Simulation summary

Q: What does HSE give for PtTe₅ (#12)?
A: The theoretical band gap with spin-orbit coupling is 0.00 eV.

Task: estimate the r²SCAN result for Ni₁₂TaTi₃ (#123).
Answer: theoretical band gap with spin-orbit coupling 0.00 eV

Q: What does HSE give for Sc2HfTe4 (C2/m)?
A: The theoretical band gap with spin-orbit coupling is 0.00 eV.

Q: What does r²SCAN give for CuIrNiSn (#216)?
A: The theoretical band gap with spin-orbit coupling is 0.00 eV.

Q: What does r²SCAN give for Al₃Au₂Ba (#63)?
A: The theoretical band gap with spin-orbit coupling is 0.00 eV.

Task: estimate the r²SCAN result for Hf₄N₈Sc₃Zr (#166).
Answer: theoretical band gap with spin-orbit coupling 0.00 eV

Task: estimate the r2SCAN+rVV10 result for BiLaY (#139).
Answer: theoretical band gap with spin-orbit coupling 0.00 eV

Task: estimate the HSE result for AuO₄Pd₂ (#88).
Answer: theoretical band gap with spin-orbit coupling 0.00 eV